{"formula": "RhTeCl", "case": "neutral Rh vacancy defect in a sheet, 36-atom supercell", "xc": "GGA-PBEsol", "ionization energy [eV]": 5.27}
{"formula": "K2Pt", "sg": "Fm-3m", "case": "Sr substituting for K, 1 in every 16 substituted", "xc": "LDA", "remark": "doubtful: it includes the strain energy of another functional's geometry", "substitution energy [eV]": -1.06}
{"formula": "LiSc2NbO6", "sg": "R3", "case": "Mo substituting for Nb, 1 in every 4 substituted", "xc": "HSE", "remark": "doubtful: differences from other cells or methods may come from unequal k-meshes, smearings or other settings", "maximum spin magnetic moment on a single atom [Bohr magnetons]": 0.541}
{"formula": "ordered NbAs0.25P0.75", "sg": "Cm", "case": "neutral antisite As on the P sublattice (site 5 of 6), 32-atom supercell", "xc": "r2SCAN+D3(BJ)+SOC", "electronic DOS in a window of about ±0.4 eV centered on the Fermi energy [states/eV per atom]": 0.240}